Crystal  Space group  System  Theory  Remark  Result
La1 Mn1 Si1  P4/nmm, #129  (001) surface plane  r2SCAN  on (001), N next to La, H to La and Si  barrier to splitting adsorbed NH3 in r2SCAN 0.89 eV; barrier to splitting gaseous NH3 in r2SCAN 0.20 eV; transition-state energy for splitting NH3 in r2SCAN 0.195 eV
N2 Pr1 Ti1  Pmmn, #59  (001) surface plane  r2SCAN  on (001), N next to Pr, H to N and Pr  barrier to splitting adsorbed NH3 in r2SCAN 0.31 eV; transition-state energy for splitting NH3 in r2SCAN -0.479 eV
Ga4 Mn3  C2/m, #12  (11-2) surface plane  r2SCAN  on (11−2), N next to Ga and Mn, H to Mn  barrier to splitting adsorbed NH3 in r2SCAN 1.51 eV; barrier to splitting gaseous NH3 in r2SCAN 0.53 eV; energy of NH3's fragments side by side in r2SCAN -0.37 eV; transition-state energy for splitting NH3 in r2SCAN 0.532 eV
La3 O1 Zn1  Imma, #74  (101) surface plane  r2SCAN  on the La side of (101), next to La  barrier to splitting adsorbed NH3 in r2SCAN 0.69 eV; energy of NH3's fragments side by side in r2SCAN -2.44 eV; transition-state energy for splitting NH3 in r2SCAN -0.089 eV
Ni1 Sm1 Zn2  Cmcm, #63  (010) surface plane  r2SCAN  on (010), N next to Sm, H to Ni and Sm  barrier to splitting adsorbed NH3 in r2SCAN 0.95 eV; barrier to splitting gaseous NH3 in r2SCAN 0.04 eV; energy of NH3's fragments side by side in r2SCAN -1.68 eV; transition-state energy for splitting NH3 in r2SCAN 0.038 eV
Sc1 Y1 Zn1  Pnma, #62  (010) surface plane  r2SCAN  on (010), nearest to Sc  barrier to splitting adsorbed NH3 in r2SCAN 0.42 eV; energy of NH3's fragments side by side in r2SCAN -3.55 eV; transition-state energy for splitting NH3 in r2SCAN -0.585 eV
Ho1 Ni1 Si2  Cmcm, #63  (131) surface plane  r2SCAN  on (131), N next to Ho and Ni, H to Ni  barrier to splitting adsorbed NH3 in r2SCAN 1.13 eV; barrier to splitting gaseous NH3 in r2SCAN 0.05 eV; transition-state energy for splitting NH3 in r2SCAN 0.046 eV
Ga2 O6 Ti7  C2/m, #12  (20-1) surface plane  r2SCAN  on the O side of (20−1), next to Ti  barrier to splitting adsorbed NH3 in r2SCAN 0.55 eV; energy of NH3's fragments side by side in r2SCAN -2.55 eV; transition-state energy for splitting NH3 in r2SCAN -0.494 eV
Heusler Co<sub>2</sub>FeGe  -  (110) surface plane  r2SCAN  on (110), N next to Co and Fe, H to Co  barrier to splitting adsorbed NH3 in r2SCAN 1.00 eV; barrier to splitting gaseous NH3 in r2SCAN 0.23 eV; transition-state energy for splitting NH3 in r2SCAN 0.226 eV
B2 Mo1 Nb2  P4/mbm, #127  (201) surface plane  r2SCAN  on (201), N next to Mo and Nb, H to B and Nb  barrier to splitting adsorbed NH3 in r2SCAN 0.70 eV; energy of NH3's fragments side by side in r2SCAN -2.07 eV; transition-state energy for splitting NH3 in r2SCAN -0.435 eV
Sc4AsSe4  I4/m  (001) surface  r2SCAN  on (001), N next to Sc, H to As and Sc  barrier to splitting adsorbed NH3 in r2SCAN 1.41 eV; barrier to splitting gaseous NH3 in r2SCAN 0.32 eV; transition-state energy for splitting NH3 in r2SCAN 0.318 eV
Ti2Ta2Ni2C  I-4m2  (101) surface  r2SCAN  on the Ta side of (101), N next to Ta and Ti, H to Ti  barrier to splitting adsorbed NH3 in r2SCAN 0.38 eV; transition-state energy for splitting NH3 in r2SCAN -0.85 eV
SrCu4Si  Cmmm  (110) surface  r2SCAN  on the SrCu side of (110), N next to Sr, H to Cu and Sr  barrier to splitting adsorbed NH3 in r2SCAN 0.64 eV; transition-state energy for splitting NH3 in r2SCAN -0.025 eV
S3 Sc4  Cmmm, #65  (201) surface plane  r2SCAN  on (201), next to Sc  barrier to splitting adsorbed NH3 in r2SCAN 0.81 eV; energy of NH3's fragments side by side in r2SCAN -2.20 eV; transition-state energy for splitting NH3 in r2SCAN -0.089 eV
In2 Mg6 Sr1  P4/mmm, #123  (112) surface plane  r2SCAN  on (112), N next to Mg and Sr, H to In and Sr  barrier to splitting adsorbed NH3 in r2SCAN 1.17 eV; barrier to splitting gaseous NH3 in r2SCAN 0.37 eV; energy of NH3's fragments side by side in r2SCAN -0.65 eV; transition-state energy for splitting NH3 in r2SCAN 0.371 eV
Ti8N5  P-4m2  (001) surface  r2SCAN  on the Ti2N side of (001), next to Ti  barrier to splitting adsorbed NH3 in r2SCAN 0.88 eV; barrier to splitting gaseous NH3 in r2SCAN 0.05 eV; energy of NH3's fragments side by side in r2SCAN -1.98 eV; transition-state energy for splitting NH3 in r2SCAN 0.05 eV